We ran DFT-r2SCAN on Sb in place of Si at the coincident-lattice interface between the Si-terminated (111) face of CoSi<sub>2</sub> and the N-terminated (000-1) face of wurtzite AlN (solute substitution for Si at a distance of 2.1 Å from the interface plane, one solute per 1.10 nm², 9:13 surface-cell coincidence, 13.9° rotation, strain on AlN 0.7% and 0.7%) (remark: not checked against measurements; an idealized interface, with no sites tried inside the AlN) and found that its segregation energy E<sub>seg</sub> (zero: solute substituting in bulk CoSi<sub>2</sub>, negative: bound) is -0.45 eV.

We ran r²SCAN+rVV10 on Co(0001) with a 0.25 ML chlorine adlayer (remark: the added element's arrangement is assumed) and found that its vacuum work function is 5.08 eV.

When the C<sub>O</sub>-La<sub>Hf</sub> complex in monoclinic hafnium(IV) oxide (on O bonded to 3 Hf at 2.08 Å on average, magnetization 2 μB per cell at charge +1 and 1 μB per cell at charge 0, not the lowest-energy form at charge 0) is calculated with HISS (remark: it has rearranged away from the named sites; one charge is never the lowest (negative U)), the mass-weighted atomic displacement between the relaxed +1 and 0 charge states is 3.47 amu^½ Å and the maximum ionic displacement between the +1 and 0 charge states is 0.17 Å.

When the C<sub>O</sub>-Li<sub>i</sub> complex in α-quartz silicon(IV) oxide (total spin moment of 1 μB in the +2 charge state and 2 μB in the +1 charge state, with a metastable structure in the +1 charge state) is calculated with DFT-r2SCAN (remark: one charge is never the lowest (negative U); the pair isn't bound at some charges; one vibration describes it poorly; such values missed their lab check), the Huang–Rhys factor in charge state +2, starting from the geometry of charge state +1 is 51, the effective phonon energy ħΩ in charge state +2, along the +2/+1 configuration coordinate is 32 meV, the effective phonon energy ħΩ in charge state +1, along the +2/+1 configuration coordinate is 21 meV and the spectral width of the emission at T = 0 K (h⁺ capture, initial q = +1) is 0.50 eV.

We ran LDA on r²SCAN+rVV10 geometries on the short-circuited W(110)/Pca2_1-Hf<sub>0.5</sub>Zr<sub>0.5</sub>O<sub>2</sub>(001)/W(110) heterostructure (8 cation planes thick, ordered alloy, bcc W strained to fit the film, abrupt single-domain model, polarization counted from cubic fluorite, with 1/6 O removed for each outermost cation at its top interface, at the bottom electrode) (remark: the same calculation in r2SCAN+rVV10 missed its lab check; includes any change in the interface's bonding) and found that its change in the interfacial barrier E<sub>C</sub> − E<sub>F</sub> on ferroelectric switching (P away from minus toward the electrode) is -0.44 eV.

When diffusion of hydrogen along a Σ7 (321)[-111] symmetrical tilt grain boundary in face-centered cubic iridium is calculated with RPBE (remark: the same calculation in r2SCAN missed its lab check), the interstitial H migration energy along [-111] is 0.21 eV and the interstitial H migration energy along [1-45] is 0.38 eV.

We ran r²SCAN on r²SCAN+rVV10 geometries on γ-InSe:Ge (R3m) with 3.12% of In replaced by Ge (5.3 × 10^20 cm^-3) (bulk vdW solid, neutral dopant array, site coordinated by 3 Se plus 1 In in the upper half of the layer (z), undoped-host lattice parameters from r2SCAN+rVV10, site point group 3m, SOC off) (remark: not checked against measurements; another form is close in energy, and other methods may prefer it; its carriers are neither clearly free nor bound) and found that its v<sub>doped</sub>/v<sub>undoped</sub> (conduction band velocity, supercell folding corrected, at the filling level for one electron per dopant) is 0.94, its spectral weight retained by the unfolded CB at the energy that one electron per dopant would fill it to is 94 %, its fraction of conduction-band weight on germanium at the level one electron per dopant would fill to is 2.5 % and its conduction-band character from the original atom on the dopant site before substitution, at the one-electron-per-dopant Fermi level is 1.3 %.

When an In atom (neighbours O at 2.06, 2.18 and 2.18 Å; H at 1.71 Å; nearest metal In at 3.39 Å; 1.71 Å from the defect) at interstitial H (charge -1; as H on metal; nearest metals In at 1.7 Å, In at 2.5 Å, In at 3.1 Å, In at 3.3 Å and In at 3.4 Å) in amorphous In-Zn oxide (In:Zn = 5:1) is calculated with DFT-r2SCAN (remark: not checked against measurements; a learned potential made the glass; usually not the lowest form at this charge; includes a lasting rearrangement of the glass; without the cell's charged background, about 0.2 eV higher per unit of positive charge; with the core hole its sign may differ), the initial-state In 1s core-level shift (CLS) from the mean In binding energy in the defect-free film is 0.17 eV and the In 1s binding energy shift in the initial-state approximation, relative to the same atom without the defect is -0.22 eV.

When Mo(CH2CHCH2)Cp(CO)2 adsorbed on Mo(110) precovered with 4.6 O per nm² (1.75 nm² cell) is calculated with RPBE//rev-vdW-DF2 (remark: the same calculation in rev-vdW-DF2 missed its lab check on clean surfaces; it may split as it lands), the ΔE<sub>ads</sub> relative to the clean surface (positive = weaker adsorption) is 0.58 eV.

When the recoil ejection of N from the surface of bare TiN(111), ending in Ti (N atom 1.14 Å below the topmost atom, with 6 N-Ti bonds to the surface, recoil along the outward surface normal, 0.93 nm² cell, 0 K) is calculated with r²SCAN+rVV10 on r²SCAN geometries (remark: not checked against measurements; r2SCAN probably overstates the slab's magnetism), the energy required to fully detach neutral N without re-optimisation of any atomic positions is 8.84 eV.

We ran r²SCAN+rVV10 on the band of the umbrella of CH3 bonded to C (mixed with the wag of CH2 bonded to C and N; 7 modes per cell) at the reacting site after the step Si-H* + Hf(NEt2)4 → Si-Hf(NEt2)3* + HNEt2 on H/Si(100)-(2×1) at 1 ML coverage (one H on each dimerized Si) (A<sub>cell</sub> = 1.2 nm²) (remark: the product may have lower forms) and found that its intensity-weighted centroid of the harmonic frequencies is 1380 cm^-1 and its harmonic frequency with H replaced by D is 1128 cm^-1.

We ran rev-vdW-DF2 on the surface reaction MoF(a) → Mo(a) + F(a) over Si-terminated Mo<sub>3</sub>Si(110) precovered by F at 5.9 per nm² (lateral cell area: 1.35 nm²) (remark: this method missed its lab check on clean surfaces' barriers; the barrier may be too high, as the path starts above the reactants' lowest state; the layer rearranges into a higher form than its reference, and a lower one may exist) and found that its ΔE<sub>TS</sub> relative to the clean surface (gas-phase reference for both) is 0.78 eV.

We ran r²SCAN+rVV10 on the reaction Al-O + H2 → Al-H + H-O of one molecule with one Al-O bond in amorphous Zr2Al2O7 (at one 1.83 Å bond picked as typical, with the attacked Al bonded to 5 O, and the leaving O to 2 Al and 1 Zr at angles of 105° and 152° to the bond, in the product) (remark: a learned potential made the glass; other bonds change too) and found that its r(Al_attacked–O_leaving) is 2.90 Å, its Al···H separation of the attacked centre and the guest molecule's attacking atom is 1.81 Å, its r(attacking H···transferred H) is 2.15 Å and its O(leaving)–H(transferred) distance is 0.98 Å.

When Na migration by the vacancy mechanism in Ti2AlN (P63/mmc) (on Al's site, paired with a vacancy of Al) is calculated with RPBE on r²SCAN geometries (remark: the same calculation in r2SCAN missed its lab check; diffusion in real samples may be far faster), the diffusion activation energy at the equilibrium vacancy concentration, bulk Al reference is 3.64 eV.

When an extra Au atom in amorphous Si3N4 (charge +1, mean over cells) is calculated with PBEsol on r²SCAN geometries (remark: not checked against measurements; a learned potential made the glass; the guest binds to a flaw of the glass in some cells; a lower path may be missing), the barrier to diffuse 10 Å from its lowest-energy site is 3.51 eV.

We ran DFT-r2SCAN on an Al vacancy near the pseudomorphic Al<sub>0.5</sub>Ga<sub>0.5</sub>N/GaN(0001) interface (6.0 Å into the Al0.5Ga0.5N from interface 2, the N face, (000-1), of GaN against Al0.5Ga0.5N, at a site bonded to 4 N, Fermi level at the VBM of GaN, against fcc Al) (remark: one site in one model; not checked against measurements) and found that its defect formation energy E<sub>f</sub> for q = 0 is 9.34 eV, its defect formation energy E<sub>f</sub> for q = -1 is 10.08 eV, its defect formation energy E<sub>f</sub> for q = -2 is 11.27 eV and its defect formation energy E<sub>f</sub> for q = -3 is 12.71 eV.

When the precursor complex for the gas-phase WBr5 + SiCl2 → W(SiBrCl2)Br4 insertion (multiplicity = 2) is calculated with r²SCAN-D4//ωB97X-D3(BJ) (remark: not checked against measurements; strong spin-orbit coupling is left out), the H − H(separated reactants) at 298 K is -54.0 kJ/mol.

We ran RPBE on r²SCAN geometries on Hf dissolved in divanadium nitride (V<sub>2</sub>N) (P-31m, trigonal) (Δμ<sub>i</sub> ≤ 0 and vacancy E<sub>f</sub> ≥ 0 as the only bounds on the rich limits, no limits from other compounds) (remark: the same calculation in r2SCAN missed its lab check) and found that its equilibrium activation energy for diffusion by the V vacancy mechanism, relative to its most stable site (V-rich limit) is 4.78 eV and its activation energy for V-vacancy-mediated diffusion at equilibrium under N-rich conditions, referenced to the most stable site is 3.50 eV.

When an F atom (in C5HF6O2, which has no bond to the surface; bonded to C; one of 6 alike) of reacted hexafluoroacetylacetone (enol) (split into C5HF6O2 (with no bond to the surface) and H (on N)) on amorphous Si2N2O with 1.7 NH2, 3.4 OH and 3.4 NH per nm² (coverage 0.85 per nm²) is calculated with PBEsol ΔSCF on r²SCAN+rVV10 geometries (remark: not checked against measurements; one small patch, and a learned potential made the glass; the surface is metastable, as it has a lower form; other products may be lower), the F 1s binding energy shift with respect to F bonded to C in Hhfac vapor, average of 6 like atoms is -1.97 eV.

We ran TASK on near-interface oxygen vacancy in a-La<sub>2</sub>O<sub>3</sub>/a-HfO<sub>2</sub> (5.2 Å deep in the a-HfO<sub>2</sub> layer measured from interface 2, bonded to 3 Hf) (remark: one site in one model; a metastable level in HSE06; includes a wider rearrangement of the stack; not converged with the cell's size; the same calculation in HSE06 missed its lab check) and found that its defect level (+1/0) above E<sub>V</sub> of a-La<sub>2</sub>O<sub>3</sub> is 3.10 eV.

We ran DFT-HSE06 on Fe on Ga's site next to N on O's site in β-Ga2O3 (C2/m) (charge +1, spin 5/2, on the Ga site with 6 O at a mean 2.00 Å and the O site with 3 Ga at a mean 1.87 Å, about Cs symmetry, nucleus: N with 1 O at 1.51 Å, 2 Ga at 1.96 Å and 1 Fe at 2.09 Å, part of the defect, 2.09 Å from the atom with the most spin) and found that its atomic p spin population ρ<sub>p</sub> (PAW sphere) is 0.066 electrons.

We ran HSE06 on r²SCAN+rVV10 geometries on ZrO<sub>2</sub> in the monoclinic P21/c structure with 1.56% O-site vacancies, uncompensated (lattice-matched to the (111) plane of the polar phase at +2% biaxial strain, in its own lowest-energy orientation, Zr<sub>32</sub>O<sub>63</sub> supercell) (remark: not checked against measurements) and found that its energy difference from the polar Pca2_1 film, E − E<sub>film</sub>(Pca2_1) is -13.8 meV per formula unit.

We ran r²SCAN with semicore states on an In atom (bonded to 6 O at 2.10 to 2.38 Å) in amorphous indium gallium zinc oxide with an atomic ratio of In:Ga:Zn = 3:2:1 (quenched sample no. 5, free of defects) (remark: such values missed their lab check, which had only other elements; a learned potential made the glass) and found that its QCC C_Q for In-115 is 308 MHz.

We ran harmonic transition-state theory on r²SCAN+rVV10//rev-vdW-DF2 on the reaction Ru(acac)2(CO)2* + O* → Ru(acac)2(CO)* + CO2* on Ru(10-15) precovered with 5.9 O per nm² (1.69 nm² cell, acac: acetylacetonate) (remark: the same calculation in rev-vdW-DF2 missed its lab check on clean surfaces' barriers; the layer rearranges into a higher form than its reference, and a lower one may exist; the search may have missed a lower arrangement of the layer; the barrier may be too low, as DFT didn't follow the whole path; DFT didn't follow the whole path; may be too fast, as any rise to the separated fragments isn't counted) and found that its log10 of the forward rate constant in site⁻¹ s⁻¹ at 200 °C and unit coverages is -6.7, its log10 of the forward rate constant in site⁻¹ s⁻¹ at 300 °C and unit coverages is -3.1 and its log10 of the forward rate constant in site⁻¹ s⁻¹ at 400 °C and unit coverages is -0.6.

We ran DD-RSH-CAM on a Gd<sub>Nb</sub> center in ζ-diniobium pentoxide (remark: a charge may not be stable) and found that its classical activation energy for non-radiative electron capture by a centre of charge -1 is 0.17 eV.

When the Zr<sub>Y</sub>-Zr<sub>Y</sub> complex in C-type yttrium sesquioxide (charge -1, spin 1/2, on the Y site with 6 O at a mean 2.28 Å and the Y site with 6 O at a mean 2.28 Å, about C1 symmetry, nucleus: O with 4 Y at 2.24 to 2.34 Å, 4.05 Å from the atom with the most spin) is calculated with DFT-HSE06, the atomic p spin population ρ<sub>p</sub> (PAW sphere) is 0.009 electrons.

When the band of the antisymmetric C-H stretch of CH3 bonded to Si (the lower in wavenumber of 2 such; one mode per cell) at the reacting site after the step SiMe3(NMe2) → SiMe3* + NMe2* on bare (0001) facet of β-phase Si<sub>3</sub>N<sub>4</sub> (A<sub>cell</sub> = 1.5 nm²) is calculated with r²SCAN+rVV10 (remark: the product may have lower forms), the average interatomic distance in the bonds that stretch is 1.095 Å and the Cartesian interatomic force constant along the bond is 29.8 eV/Å².

We ran harmonic transition-state theory on optB88-vdW//rev-vdW-DF2 on Ta(CH<sub>3</sub>)<sub>3</sub>Cl<sub>2</sub>* dissociation into Ta(CH<sub>2</sub>)(CH<sub>3</sub>)<sub>2</sub>Cl<sub>2</sub>* and H* on Al-terminated Al<sub>3</sub>Ta(110) with 17.9 preadsorbed Ta atoms per nm² (lateral cell area: 1.4 nm²) (remark: the same calculation in rev-vdW-DF2 missed its lab check on clean surfaces' barriers; may be too fast, as any rise to the separated fragments isn't counted) and found that its log10 γ at 300 °C, γ = reaction probability per gas-surface collision is 0.0.

When a Ga atom (bonded to 4 O; 2.48 Å from the defect) at interstitial H (charge -1; as a hydroxyl; nearest metals Ga at 2.5 Å, In at 2.6 Å, Ga at 2.8 Å, In at 2.9 Å and Ga at 2.9 Å) in a-InGaO (In:Ga = 1:2) is calculated with DFT-r2SCAN (remark: not checked against measurements; a learned potential made the glass; metals trap two of the electrons, and in HSE06 such forms are almost never as stable as charge +1; includes a lasting rearrangement of the glass; without the cell's charged background, about 0.2 eV higher per unit of positive charge; with the core hole its sign may differ), the initial-state Ga 1s core-level shift (CLS) from the mean Ga binding energy in the defect-free film is 0.00 eV and the Ga 1s binding energy shift in the initial-state approximation, relative to the same atom without the defect is 0.10 eV.

We ran rev-vdW-DF2//r²SCAN+rVV10 on the etch step CH3F(g) → CH3 (on 1 O) + F (on 1 Al) (CH3F breaking its C-F bond) on adsorbate-free α-Al<sub>2</sub>O<sub>3</sub>(1-102) (1.22 nm² slab model) (remark: not checked against measurements) and found that its forward barrier from the adsorbed state is 1.54 eV, its energy of the transition state with respect to the infinitely separated reactants is 0.77 eV and its E<sub>a</sub>,rev is 2.32 eV.

When the decomposition of MoOCl<sub>4</sub>* to MoCl<sub>4</sub>* + O* over silicon-terminated tetragonal MoSi<sub>2</sub>(112) with preadsorbed chlorine (6.5 atoms/nm²) (lateral cell area: 1.24 nm²) is calculated with harmonic transition-state theory on rev-vdW-DF2 (remark: this method missed its lab check on clean surfaces' barriers; the surface itself rearranges; the layer rearranges into a higher form than its reference, and a lower one may exist; an adsorbed state may be short-lived; may include a further rebuilding of the surface; the barrier may be far too high, as the top wasn't joined to the reactant; no saddle, as the path falls straight to the products; may be too fast, as any rise to the separated fragments isn't counted), the log₁₀ of the forward rate constant k<sub>f</sub> (s⁻¹) at 200 °C is 5.2, the log₁₀ of the forward rate constant k<sub>f</sub> (s⁻¹) at 300 °C is 6.1 and the log₁₀ of the forward rate constant k<sub>f</sub> (s⁻¹) at 400 °C is 6.8.

When a Sn<sub>In</sub> center in ordered In<sub>0.5</sub>Al<sub>0.5</sub>P (P-4m2, tetragonal) is calculated with DD-RSH-CAM (remark: this charge state isn't settled), the nearest-neighbour distance d<sub>NN</sub> of Sn (neighbour: P), charge -1 is 2.55 Å and the Sn off-site displacement, q = -1 is 0.93 Å.